Simulation summary

| compound | symmetry | theory | result |
|---|---|---|---|
| HfTiTaNb | P4mm, #99 | r²SCAN | mean Bader charge (Hf) 0.49 e; mean Bader charge (Ti) 0.55 e; mean Bader charge (Ta) -0.62 e; mean Bader charge (Nb) -0.41 e |
| Pt₅AlGe | P4/mmm, #123 | r²SCAN | mean Bader charge (Pt) -0.59 e; mean Bader charge (Al) 2.21 e; mean Bader charge (Ge) 0.76 e |
| Ti₆Pb₂O | P3̄m1, #164 | r²SCAN | mean Bader charge (Ti) 0.79 e; mean Bader charge (Pb) -1.60 e; mean Bader charge (O) -1.52 e |
| Fr₂NaSbBr₆ | Fm3̄m, #225 | r2SCAN+rVV10 | mean Bader charge (Fr) 0.87 e; mean Bader charge (Na) 0.87 e; mean Bader charge (Sb) 1.47 e; mean Bader charge (Br) -0.68 e |
| C₁₈H₉N₅ | P1̄, #2 | r2SCAN+rVV10 | mean Bader charge (C) 0.26 e; mean Bader charge (H) 0.19 e; mean Bader charge (N) -1.27 e |
| Ba7Hf(BO3)6 | R-3 | r²SCAN | mean Bader charge (Ba) 1.63 e; mean Bader charge (Hf) 2.75 e; mean Bader charge (B) 2.39 e; mean Bader charge (O) -1.58 e |
| LuFeC₂ | Amm2, #38 | r²SCAN | mean Bader charge (Lu) 1.82 e; mean Bader charge (Fe) 0.36 e; mean Bader charge (C) -1.09 e |
| Mg₂Ga₂Al | P4/mbm, #127 | r²SCAN | mean Bader charge (Mg) 1.55 e; mean Bader charge (Ga) -1.86 e; mean Bader charge (Al) 0.62 e |
| CsLiMoBr₆ | C2, #5 | r2SCAN+U+rVV10 | mean Bader charge (Cs) 0.88 e; mean Bader charge (Li) 0.91 e; mean Bader charge (Mo) 1.75 e; mean Bader charge (Br) -0.59 e |
| Sr2SiS4 | P21/m | r²SCAN | mean Bader charge (Sr) 1.58 e; mean Bader charge (Si) 2.71 e; mean Bader charge (S) -1.47 e |
| SrAgP | P-6m2 | r²SCAN | mean Bader charge (Sr) 1.46 e; mean Bader charge (Ag) -0.26 e; mean Bader charge (P) -1.20 e |
| Mg2Ni3Zn | R-3m | r²SCAN | mean Bader charge (Mg) 1.58 e; mean Bader charge (Ni) -0.93 e; mean Bader charge (Zn) -0.36 e |
| C₁₃H₁₇BrN₂O | P2₁, #4 | r2SCAN+rVV10 | mean Bader charge (C) 0.21 e; mean Bader charge (H) 0.10 e; mean Bader charge (O) -1.12 e; mean Bader charge (N) -1.31 e; mean Bader charge (Br) -0.74 e |
| SrAl₃Si | I4mm, #107 | r²SCAN | mean Bader charge (Sr) 1.34 e; mean Bader charge (Al) 0.36 e; mean Bader charge (Si) -2.42 e |
| LaFeBC | P4/nmm, #129 | r²SCAN | mean Bader charge (La) 1.66 e; mean Bader charge (Fe) 0.29 e; mean Bader charge (B) 0.17 e; mean Bader charge (C) -2.12 e |
| Y₂Au₆Ga | P3̄m1, #164 | r²SCAN | mean Bader charge (Y) 1.89 e; mean Bader charge (Au) -0.74 e; mean Bader charge (Ga) 0.64 e |